- cubic IrPd3 intermetallic (Pm-3m, No. 221): PET-OMat-S (machine-learned potential) shear modulus (Hill average) 72.45 GPa, Young's modulus (Hill average) 193.0 GPa, highest zone-centre vibration of the computed cell 215.2 cm⁻¹, energy of mixing from Pd and Ir in the Fm-3m structure 125.7 meV/atom, Poisson's ratio (Hill average) 0.332, longitudinal speed of sound in a polycrystal 4.506 km/s
- Sb4Se3TeS2 (Pm): PBE+D3(BJ) shear modulus (Hill average) 23.06 GPa, Young's modulus (Hill average) 57.25 GPa, highest zone-centre vibration of the computed cell 241.8 cm⁻¹, energy of mixing from Sb4Se3Te3 and Sb4Se3S3 in the P2/m structure -5.581 meV/atom, Poisson's ratio (Hill average) 0.241